Simulation summary

LDA gives Sn₂GeSiO₈ (I-4) an electron effective mass of 0.20 m_e.
PET-OMAD-S+D3(BJ) (machine-learned potential) predicts that Ga₄TeSe₃ (P3m1) has a lowest optical phonon at the zone centre (negative if imaginary) of 15.29 cm⁻¹.
r²SCAN predicts that In2AsSb (P-4m2) (-0.75% biaxial strain in the (100) plane) has a volume of 31.5 Å³/atom.
SevenNet-0+D3(BJ) (machine-learned potential) gives KBiSn₂O₆ (Amm2) (-2% axial strain in the [010] direction) an energy relative to the unstrained cell of 3.118 meV/atom and a uniaxial stress, positive in tension of -3.584 GPa.